DFT results

r2SCAN gives rhombohedral Ce2TeH4 (R-3m) a formation energy per atom of -0.89 eV per atom.
HSE06 gives rhombohedral InCdSbTe (R3m) a formation energy per atom of -0.40 eV per atom.
mBEEF gives orthorhombic MoZr2N (Immm) a formation energy per atom of -0.68 eV per atom.
r2SCAN+SOC gives tetragonal SnPt2TiCa (I-4m2) a formation energy per atom of -0.86 eV per atom.
RPA@r2SCAN predicts that hexagonal TaN (tantalum(III) nitride) (P-62m) has a formation energy per atom of -1.25 eV per atom. As measured, TaN (hexagonal) has a formation enthalpy of -251 kJ/mol (298 K).
MACE-MPA-0 (machine-learned potential) gives hexagonal Sn2GaFe3 (P6/mmm) a formation energy per atom of -0.04 eV per atom.
PBEsol predicts that monoclinic Cu3AgO2 (P2) has a formation energy per atom of -0.31 eV per atom.
PBEsol predicts that tetragonal ZnTi2Si (P4/mmm) has a formation energy per atom of -0.45 eV per atom.
HSE06 predicts that trigonal Ga2TaTi3N2 (P3m1) has a formation energy per atom of -1.17 eV per atom.
optB88-vdW gives Na2CdSnSTe3 (Cm) (remark: doubtful: it includes the strain energy of another functional's geometry) a formation energy per atom of -0.58 eV per atom.
LDA gives trigonal W3TaSe7Te (P3m1) (remark: doubtful: it includes the strain energy of another functional's geometry) a formation energy per atom of -0.57 eV per atom.
PBEsol gives tetragonal Sn3PtBa (I4mm) a formation energy per atom of -0.74 eV per atom.
RPA@r2SCAN predicts that ScRuNiIn (F-43m) has a formation energy per atom of -0.42 eV per atom.
LDA predicts that tetragonal WO2 (tungsten(IV) oxide) (I4/mmm) (remark: doubtful: it includes the strain energy of another functional's geometry) has a formation energy per atom of -1.85 eV per atom. In experiments on WO2 (monoclinic, P21/c), the formation enthalpy is -589.5 kJ/mol (298 K).
LDA gives hexagonal IrRuNb (P6_3/mmc) a formation energy per atom of -0.32 eV per atom.
vdW-DF-cx predicts that orthorhombic AgPt3Mo4 (Cmm2) (remark: doubtful: it includes the strain energy of another functional's geometry) has a formation energy per atom of -0.12 eV per atom.
PBEsol predicts that orthorhombic WTiSi (Pnma) has a formation energy per atom of -0.60 eV per atom.
r2SCAN gives scheelite-type BaWO4 (I41/a) a formation energy per atom of -2.88 eV per atom. When it is measured, the formation enthalpy is -407.7 kcal/mol (298 K).
MACE-MPA-0+D3(BJ) (machine-learned potential) predicts that Mo4TeSSe6 (Cm) has a formation energy per atom of -0.67 eV per atom.
HSE06 predicts that GeSi9 (R3m) has a formation energy per atom of 0.01 eV per atom.
r2SCAN gives BaSr3Cl8 (Pm-3m) a formation energy per atom of -2.85 eV per atom.
r2SCAN gives rhombohedral GaIn3PSb3 (R3m) a formation energy per atom of -0.23 eV per atom.
LDA gives magnesium metasilicate post-perovskite (Cmcm) a formation energy per atom of -3.07 eV per atom. Experimentally, MgSiO3 (enstatite, Pbca) has a formation enthalpy of -1545.6 kJ/mol (298 K, assessed for consistency with phase equilibria).
r2SCAN+D3(BJ)-ATM gives tetragonal Cu2CaSiSe4 (I-42m) a formation energy per atom of -0.79 eV per atom.